{"formula": "YInGaN3", "sg": "P21", "case": "(100) surface, 10.6 Å film", "xc": "LDA", "remark": "doubtful: it includes the strain energy of another functional's geometry", "surface energy per unit area [J/m²]": 1.69}
{"formula": "Pb4GeTe5", "sg": "I4", "case": "(100) surface, 15.0 Å film", "xc": "HISS", "remark": "doubtful: it includes the strain energy of another functional's geometry", "surface energy per unit area [J/m²]": 0.23}
{"formula": "CaNbO3 (11-20)", "sg": "R3c", "case": "11.1 Å slab", "xc": "r2SCAN", "surface energy per unit area [J/m²]": 1.31}
{"formula": "La2AlSi (100)", "sg": "P2_1/m", "case": "17.5 Å slab", "xc": "WC", "remark": "doubtful: it includes the strain energy of another functional's geometry", "surface energy per unit area [J/m²]": 1.13}
{"formula": "PtCu3 (11-20)", "sg": "R-3m", "case": "4.0 Å slab", "xc": "r2SCAN", "surface energy per unit area [J/m²]": 1.94}
{"formula": "La5PtZn4 (110)", "sg": "P4/mmm", "case": "10.5 Å slab", "xc": "PBEsol", "surface energy per unit area [J/m²]": 0.87}
{"formula": "ScNiP", "sg": "Pnma", "case": "(001) surface, 14.0 Å film", "xc": "r2SCAN", "surface energy per unit area [J/m²]": 2.06}
{"formula": "Cu3In (0001)", "sg": "P6_3/mmc", "case": "6.4 Å slab", "xc": "MS-PBEl", "remark": "doubtful: it includes the strain energy of another functional's geometry", "surface energy per unit area [J/m²]": 1.07}